Within r²SCAN, monoclinic In2GaP2As (#8) is found to have a hole mass (harmonic mean over directions) of 0.148 m_e.
GaAlB2P4 (Amm2) was studied in rSCAN, where its hole mass (harmonic mean over directions) equals 0.276 m_e.
tetragonal Na2BeGeS4 (#82) was studied in r²SCAN, where its hole mass (harmonic mean over directions) equals 0.666 m_e and its highest zone-centre vibration of the computed cell equals 528.3 cm⁻¹.
monoclinic strontium metavanadate (#12) was studied in r²SCAN+D3(BJ), where its hole mass (harmonic mean over directions) equals 1.599 m_e.